Calculated properties

Fe4HfMn3Ta3Zn [P3m1, trigonal] by r2SCAN → ρ 11.61 g/cm^3, energy above the convex hull of competing phases 73 meV per atom, cohesive energy Ec 5.09 eV per atom, DOS at EF 0.75 per eV per atom
Ga2HfIn [Pmm2, orthorhombic], spin-paired calculation by r2SCAN → ρ 9.12 g/cm^3, cohesive energy Ec 3.97 eV per atom, DOS at EF 0.306 per eV per atom
NbNi3Se5 [P2_1/m, monoclinic], spin-paired calculation by r2SCAN+rVV10 → ρ 7.07 g/cm^3, cohesive energy Ec 4.40 eV per atom, DOS at EF 0.646 per eV per atom
Ca3Cr4O8Sr [Pmm2, orthorhombic] by r2SCAN+U → ρ 4.22 g/cm^3, energy above the convex hull of competing phases 128 meV per atom
α-quartz germanium(IV) oxide by r2SCAN → ρ 4.26 g/cm^3, energy above the convex hull of competing phases 58 meV per atom, cohesive energy Ec 4.95 eV per atom; vs lab value: density = 4.228 g/cm³ (α-quartz type, 298 K), cohesive energy = 4.9094 eV per atom (hexagonal, 0 K)
InNbTe3 [P-1, triclinic] by r2SCAN+rVV10 → ρ 6.30 g/cm^3, energy above the convex hull of competing phases 28 meV per atom, cohesive energy Ec 3.86 eV per atom, DOS at EF 0.38 per eV per atom
As2SSe2 [C2/m, monoclinic] by r2SCAN+rVV10 → ρ 4.76 g/cm^3, energy above the convex hull of competing phases 36 meV per atom, cohesive energy Ec 3.04 eV per atom
B6Er2Mn3Mo4 [R-3m, rhombohedral] by r2SCAN → ρ 8.27 g/cm^3, energy above the convex hull of competing phases 36 meV per atom, DOS at EF 0.39 per eV per atom
As3S6Sc [P-1, triclinic] by r2SCAN+rVV10 → ρ 3.43 g/cm^3, energy above the convex hull of competing phases 51 meV per atom, cohesive energy Ec 3.82 eV per atom
Mn3MoN4 [P4/mmm, tetragonal] by r2SCAN → ρ 6.31 g/cm^3, energy above the convex hull of competing phases 253 meV per atom, cohesive energy Ec 4.67 eV per atom, DOS at EF 0.33 per eV per atom
Cl2Mo9O26 [Cm, monoclinic] by r2SCAN+rVV10 → ρ 4.21 g/cm^3, energy above the convex hull of competing phases 32 meV per atom, cohesive energy Ec 5.54 eV per atom
GeSTe [P-4, tetragonal] by r2SCAN+rVV10 → ρ 4.54 g/cm^3, energy above the convex hull of competing phases 20 meV per atom, cohesive energy Ec 3.42 eV per atom; vs lab value: GeSTe (β): density = 4.7 g/cm³ (after shock compression)
CaF2Se4Sn2 [Aea2, orthorhombic] by r2SCAN → ρ 5.12 g/cm^3, energy above the convex hull of competing phases 296 meV per atom, cohesive energy Ec 3.68 eV per atom
N2Sc4Zr [P3m1, trigonal] by r2SCAN → ρ 4.19 g/cm^3, energy above the convex hull of competing phases 25 meV per atom, cohesive energy Ec 5.72 eV per atom, DOS at EF 0.57 per eV per atom
P4Ru3 [C2/m, monoclinic] by r2SCAN+rVV10 → ρ 7.27 g/cm^3, energy above the convex hull of competing phases 67 meV per atom, cohesive energy Ec 5.50 eV per atom, DOS at EF 0.22 per eV per atom
BBi [P-1] by r2SCAN+rVV10 → ρ 8.60 g/cm^3, energy above the convex hull of competing phases 150 meV per atom, cohesive energy Ec 4.27 eV per atom, DOS at EF 0.21 per eV per atom
RuSb2Te4 [C2/m], no spin by r2SCAN → ρ 6.22 g/cm^3, cohesive energy Ec 3.02 eV per atom
TiAu2 [I4/mmm], no spin by r2SCAN → ρ 14.55 g/cm^3, cohesive energy Ec 4.31 eV per atom, DOS at EF 0.708 per eV per atom
BClK4N2 [P-1, triclinic] by r2SCAN → ρ 2.07 g/cm^3, energy above the convex hull of competing phases 50 meV per atom, cohesive energy Ec 3.49 eV per atom
O6Sb2TiZn [R3, rhombohedral] by r2SCAN+rVV10 → ρ 5.01 g/cm^3, energy above the convex hull of competing phases 56 meV per atom, cohesive energy Ec 4.95 eV per atom
BiLiS2 [R-3m, rhombohedral] by r2SCAN+rVV10 → ρ 5.49 g/cm^3, energy above the convex hull of competing phases -10 meV per atom, cohesive energy Ec 3.44 eV per atom
MgSO4·4H2O [P1, triclinic] by r2SCAN+rVV10 → ρ 2.12 g/cm^3, energy above the convex hull of competing phases 13 meV per atom, cohesive energy Ec 4.02 eV per atom; vs lab value: MgSO4(H2O)4 (starkeyite, P21/c): density = 2.007 g/cm³ (calculated from X-ray cell)
FeCoAg2 [P4mm] by r2SCAN → ρ 9.52 g/cm^3, energy above the convex hull of competing phases 168 meV per atom, cohesive energy Ec 3.72 eV per atom, DOS at EF 0.44 per eV per atom
LiAlCl4 [I-4] by r2SCAN → ρ 1.81 g/cm^3, energy above the convex hull of competing phases -30 meV per atom, cohesive energy Ec 3.63 eV per atom